Computed values

Within DD-r2SCAN, gold on the titanium site in rutile (TiO2) (m = 1 μB (q = 0) and 0 μB (q = -1), metastable geometry for q = 0 and -1) (remark: one charge is never the lowest (negative U); depends on the cell's size; a lower state was found; such values missed their lab check) is found to have a Franck–Condon relaxation energy in charge state 0 after a vertical transition from charge state -1 of 1.04 eV, a dimensionless Huang–Rhys coupling constant S for the defect relaxing in charge state 0 from its charge -1 geometry of 24, a ħω_eff, charge state q = 0, along the 0/-1 configuration coordinate of 36 meV, a Franck–Condon relaxation energy in charge state -1 after a vertical transition from charge state 0 of 1.05 eV, a dimensionless Huang–Rhys coupling constant S for the defect relaxing in charge state -1 from its charge 0 geometry of 25 and a ħω_eff, charge state q = -1, along the 0/-1 configuration coordinate of 35 meV.
Within r2SCAN on HSE06 geometries, iron on a lattice site in diamond-cubic Ge (at the measured lattice, charge -2, spin 2, about D2d symmetry, nucleus: Ge with 4 Ge at 2.43 to 2.46 Å, 4.01 Å from the atom with the most spin, mean of 4 alike) (remark: the isotropic part lacks core polarization) is found to have an isotropic ⁷³Ge hyperfine constant of -1.24 MHz and an anisotropic ⁷³Ge hyperfine coupling constant b (A∥ = a + 2b) of -0.11 MHz.
Within DFT-HSE06, an interstitial silicon atom in Te-I (remark: an unsure finite-size correction; a lower state may be missing; spin-orbit coupling matters here, and is left out; a charge may not be stable; this method missed its lab check) is found to have a (2+/+) double donor level above the valence band of 0.15 eV, a (2+/+) double donor level below the conduction band of 0.47 eV, a (+/0) donor level above the valence band of 0.23 eV and a (+/0) donor level below the conduction band of 0.38 eV.
Within r2SCAN+rVV10, the reaction Si-O + HBr → Si-Br + H-O of one molecule with one Si-O bond in amorphous SiOCN with 11% H (modelled as Si40O40N18C10H14) (at one 1.62 Å bond picked as typical, with the attacked Si bonded to 3 O and 1 N, and the leaving O to 2 Si at an angle of 120° to the bond, at the transition state) (remark: the glass is a bond-switching model; the highest of 2 saddles; the attacked bond doesn't fully break; the search may have missed a lower form) is found to have an atoms-in-molecules (AIM) charge on the Si undergoing attack of 3.11 e, a net atomic charge of the leaving O from Bader analysis of -1.56 e, a Bader charge of the bromine from the molecule of -0.67 e and a Bader charge on the transferred H atom of 0.65 e.
A C atom (in C4H13N2Si; bonded to 3 H and N; C-N 1.45 Å) of reacted SiH(NMe2)3 (split into C4H13N2Si (on Si) and C2H6N (on Si)) on bare Si(100) p(2×2) surface with tilted dimers (θ = 0.85 nm⁻²) was studied in HSE06 ΔSCF on r2SCAN+rVV10 geometries (remark: not checked against measurements; other products may be lower), where its chemical shift ΔEb of the C 1s core level relative to C with 3 H and one N as bonded neighbours in an isolated HSi(NMe2)3 molecule equals -0.15 eV.
Within r2SCAN+rVV10 on r2SCAN geometries, interstitial Ni in amorphous Y2O3 (εF = Eg/2, referenced to the VBM) (remark: not checked against measurements; a learned potential made the glass) is found to have a stable charge state q of 1 e.
Within ωB97M-V//r2SCAN+rVV10, the ligand transfer F* + Al(C2H5)3 → C2H5* + AlF(C2H5)2, which hands C2H5 to a top Al atom (originally bonded to 2 O and 2 F) on amorphous Al2O3 with 7.2 F per nm² (1.11 nm² cell) (remark: r2SCAN+rVV10 missed its lab check on barriers; a higher saddle may lie on the way; one patch of a glass that a learned potential made; the surface is metastable, as it has a lower form) is found to have a forward activation barrier starting from the adsorbed reactant of 0.60 eV, a transition state energy with respect to the separated reactants of -1.18 eV and a transition-state energy relative to the adsorbed products of 0.19 eV.
Within ωB97M-V with measured sublimation enthalpies, the reaction Cu(hfac)2(g) + SiH4(g) → Cu(s) + SiH3OC(CF3)(CHC(CF3)(O))(g) + Hhfac(g) (Hhfac: hexafluoroacetylacetone (enol), hfac: hexafluoroacetylacetonate) (remark: this method missed its lab check) is found to have a 298 K reaction enthalpy of -1.06 eV.
Within DD-PBE0 on HSE06 geometries, a defect pair of silicon on the hafnium site and yttrium on the hafnium site in baddeleyite-type HfO2 (charge 0, spin 1/2, about C1 symmetry, nucleus: O with 3 Hf at 2.05 to 2.13 Å, 2.72 Å from the atom with the most spin) (remark: a lower, rearranged state exists) is found to have an a_iso(¹⁷O) of -3.60 MHz, an anisotropic ¹⁷O hyperfine coupling constant b (A∥ = a + 2b) of -2.94 MHz, a CQ(¹⁷O) of -0.70 MHz and a site spin magnetisation (Voronoi-cell integration) of 0.016 electrons.
Within TASK on r2SCAN+rVV10 geometries, a shorted capacitor of polar (Pca21) Hf0.5Zr0.5O2 (001) on Ti-ended TiN(111) and under Nb-ended NbN(111) (8 cation planes thick, ordered alloy, rock-salt TiN and rock-salt NbN strained to fit the film, abrupt single-domain model, polarization counted from cubic fluorite, at the top electrode) (remark: the same calculation in r2SCAN+rVV10 missed its lab check; an electrode reconstructed; electrons in the film probably pin an interface's barrier; includes any change in the interface's bonding) is found to have a change in electron Schottky barrier height on polarization reversal (P away from minus toward the electrode) of 0.86 eV.
Within LAK on r2SCAN geometries, an O atom (neighbours Ga at 1.84 Å (which has 4 O), In at 2.13 Å (5 O), In at 2.18 Å (6 O); 2.51 Å from the defect) at an O vacancy (charge 0; the missing O was bonded to 1 In and 2 Ga; nearest metals Ga at 1.5 Å, Ga at 1.7 Å, In at 2.2 Å, Ga at 3.5 Å and Ga at 3.6 Å) in amorphous indium-gallium oxide (1:5 In:Ga) (remark: such values missed their lab check; a learned potential made the glass; the sign means little, as η is near 1) is found to have a ¹⁷O quadrupolar coupling constant C_Q of 3.51 MHz and a quadrupolar asymmetry of 0.91.
Zn diffusing along a symmetric Σ5 (210)[001] tilt boundary in BCC molybdenum was studied in RPBE (remark: the same calculation in r2SCAN missed its lab check; may depend on the cell's width), where its Zn_Mo–V_Mo pair migration barrier along [1-20] equals 2.51 eV, its Zn interstitial(cy) migration barrier along [001] equals 1.05 eV and its Zn interstitial(cy) migration barrier along [1-20] equals 2.04 eV.